r2SCAN-D4//ωB97X-D3(BJ) run on gas-phase ion-pair formation e⁻ + W(NtBu)(NMe2) → W(NtBu)⁺ + NMe2⁻ + e⁻ (remark: not checked against measurements; a ground state's spin is unsure) finished: thermochemical threshold energy at 0 K = 9.48 eV
r2SCAN-D4//ωB97X-D3(BJ) run on the gas-phase dissociative ionization e⁻ + IrI2 → IrI + I⁺ + 2 e⁻ (remark: not checked against measurements; includes a large, rough spin-orbit shift) finished: thermochemical threshold energy at 0 K = 13.42 eV
CCSD(T)//ωB97X-D3(BJ) run on gas-phase dissociative ionization e⁻ + CH3CF=CH2 → CH2=CF + CH3⁺ + 2 e⁻, parent molecule: 2-fluoropropene finished: thermochemical threshold energy at 0 K = 14.32 eV
ωB97M-V//ωB97X-D3(BJ) run on electron-induced ion-pair dissociation of gaseous SiH₂(CO) into CO⁺ and SiH₂⁻ (remark: not checked against measurements) finished: thermochemical threshold energy at 0 K = 14.19 eV
ωB97M-V//ωB97X-D3(BJ) run on the gas-phase dissociative ionization e⁻ + RuF3(NH2) → RuF3 + NH2⁺ + 2 e⁻ (remark: not checked against measurements; a ground state's spin is unsure) finished: thermochemical threshold energy at 0 K = 13.39 eV
CCSD(T)//ωB97X-D3(BJ) run on the gas-phase dissociative electron attachment e⁻ + Ti(vinyl)Cl3 → Ti(vinyl)Cl2⁻ (rearranged) + Cl (remark: not checked against measurements; some of this molecule's thresholds have a large triples correction) finished: thermochemical threshold energy at 0 K = 2.68 eV
PBE0-D3(BJ)//ωB97X-D3(BJ) run on gas-phase dissociative ionization e⁻ + IrMeF3 → IrF3⁺ + CH3 + 2 e⁻ (remark: not checked against measurements; includes a large, rough spin-orbit shift; a ground state's spin is unsure) finished: thermochemical threshold energy at 0 K = 12.94 eV
CCSD(T)//ωB97X-D3(BJ) run on the gas-phase dissociative electron attachment e⁻ + NbI3 → NbI2⁻ + I (remark: not checked against measurements; includes a large, rough spin-orbit shift) finished: thermochemical threshold energy at 0 K = 0.96 eV
r2SCAN-D4//ωB97X-D3(BJ) run on F⁻ formation from gaseous CHF₂CF₂CH₂F by electron-induced ion-pair dissociation, leaving a rearranged CHF₂CF₂CH₂⁺ fragment, parent molecule: 1,1,2,2,3-pentafluoropropane (remark: not checked against measurements) finished: thermochemical threshold energy at 0 K = 9.15 eV
r2SCAN-D4//ωB97X-D3(BJ) run on gas-phase negative ion formation via e⁻ + RuF(OH) → Ru(OH)⁻ + F (remark: not checked against measurements; a ground state's spin is unsure) finished: thermochemical threshold energy at 0 K = 4.26 eV
CCSD(T)//ωB97X-D3(BJ) run on gas-phase reaction e + VI₂ → VI + I⁺ + 2e (remark: not checked against measurements; includes a large, rough spin-orbit shift) finished: thermochemical threshold energy at 0 K = 13.67 eV
CCSD(T)//ωB97X-D3(BJ) run on gas-phase dissociative electron attachment e⁻ + PHMe → PH⁻ + CH3 (remark: not checked against measurements) finished: thermochemical threshold energy at 0 K = 1.83 eV
CCSD(T)//ωB97X-D3(BJ) run on electron-impact dissociative attachment of SnHI gas forming SnH and I⁻ (remark: not checked against measurements) finished: thermochemical threshold energy at 0 K = -0.32 eV
CCSD(T)//ωB97X-D3(BJ) run on the gas-phase dissociative ionization e⁻ + YF3 → YF2⁺ + F + 2 e⁻ (remark: not checked against measurements) finished: thermochemical threshold energy at 0 K = 13.20 eV
CCSD(T)//ωB97X-D3(BJ) run on gas-phase dissociative ionization e⁻ + TeMe(SMe) → Te(SMe) + CH3⁺ + 2 e⁻ (remark: not checked against measurements) finished: thermochemical threshold energy at 0 K = 11.94 eV
PBE0-D3(BJ)//ωB97X-D3(BJ) run on gas-phase ion-pair formation e⁻ + SeCl(NMe2) → Se(NMe2)⁺ + Cl⁻ + e⁻ (remark: not checked against measurements) finished: thermochemical threshold energy at 0 K = 6.85 eV
r2SCAN-D4//ωB97X-D3(BJ) run on the gas-phase dissociative ionization e⁻ + Ga(OMe)3 → Ga(OMe)2 + OCH3⁺ (rearranged) + 2 e⁻ (remark: not checked against measurements) finished: thermochemical threshold energy at 0 K = 10.84 eV
PBE0-D3(BJ)//ωB97X-D3(BJ) run on the gas-phase dissociative ionization e⁻ + Ir(acac)(CO) → Ir(acac)⁺ + CO + 2 e⁻, acac: acetylacetonato (remark: not checked against measurements) finished: thermochemical threshold energy at 0 K = 10.04 eV
ωB97M-V//ωB97X-D3(BJ) run on the gas-phase dissociative ionization e⁻ + GeH → Ge + H⁺ + 2 e⁻ (remark: not checked against measurements; an atom's spin-orbit lowering may be too small) finished: thermochemical threshold energy at 0 K = 16.26 eV
r2SCAN-D4//ωB97X-D3(BJ) run on gas-phase dissociative ionization e⁻ + PhNHMe → Ph⁺ + NHMe + 2 e⁻, parent molecule: N-methylaniline finished: thermochemical threshold energy at 0 K = 12.21 eV
PBE0-D3(BJ)//ωB97X-D3(BJ) run on gas-phase dissociative electron attachment e⁻ + AuMe(PH3) → AuMe⁻ + PH3 (remark: not checked against measurements) finished: thermochemical threshold energy at 0 K = 0.89 eV
ωB97M-V//ωB97X-D3(BJ) run on gas-phase negative ion formation via e⁻ + MoO₂Cl → MoO₂⁻ + Cl (remark: not checked against measurements) finished: thermochemical threshold energy at 0 K = 2.45 eV
B2GP-PLYP-D3(BJ)//ωB97X-D3(BJ) run on gas-phase dissociative electron attachment e⁻ + AlCl2(dmp) → AlCl2⁻ + dmp, dmp: 3-dimethylaminopropyl (remark: not checked against measurements) finished: thermochemical threshold energy at 0 K = 2.51 eV
CCSD(T)//ωB97X-D3(BJ) run on reaction ReO(NH₂)(g) + e⁻ → ReO⁺(g) + NH₂(g) + 2e⁻ (remark: not checked against measurements; some of this molecule's thresholds have a large triples correction; a ground state's spin is unsure) finished: thermochemical threshold energy at 0 K = 12.58 eV